Computed values

Compound & Space group & System & Theory & Remark & Result \\
\hline
As1 Cd1 Ge1 N1 & P3m1 & at p = 2 GPa & PBE & - & volume 19.6 Å³ per atom \\
Au2 Mg1 P1 & Cmcm & - & MACE-MPA-0 (machine-learned potential) & doubtful: it relaxed to a cell whose proportions differ from the given one's by over 8% & elastic Debye temperature 170.8 K \\
Al1 N1 W2 & P63/mmc & - & PET-OMat-S (machine-learned potential) & - & volume 12.9 Å³ per atom \\
Pb1 S1 Si2 & Cm & at p = 4.5 GPa & LDA & - & volume 19.4 Å³ per atom \\
Ta1 W6 & C2/m & (001) plane strained biaxially by -3.6% & r2SCAN & - & calculated band gap 0.00 eV \\
Mg3 S1 Te2 & P-3m1 & - & r2SCAN+D3(BJ) & - & mean electron mass 0.27 electron masses \\
Se2 Sn1 & - & nanosheet & PBEsol & - & mean distance to the nearest neighbour 2.707 Å; height between the outermost atoms 3.174 Å; lattice constant a 3.798 Å; mean distance from the Sn site to its 6 nearest neighbours 2.707 Å \\
Al1 Ga1 In2 S6 & R3 & - & HSE06@PBE & - & calculated smallest direct gap 2.104 eV \\
Pb3ZrTi2O9 & Pm & -0.5% uniaxial strain along [010] & PBEsol & - & calculated smallest direct gap 2.246 eV \\
Al1 C1 Si1 Ta1 & R3m & - & MACE-MPA-0 (machine-learned potential) & - & shear modulus (Hill average) 29.43 GPa; Young's modulus (Hill average) 82.32 GPa; elastic constant C11 232.0 GPa; elastic constant C12 109.2 GPa; elastic constant C13 77.33 GPa; elastic constant C33 230.3 GPa \\
Mo1 S6 W2 & - & nanosheet & HSE06 & - & calculated smallest direct gap 2.418 eV \\
Hf1 O8 Ti2 W1 & Imm2 & - & WC & - & largest spin moment on one atom 0.855 μB \\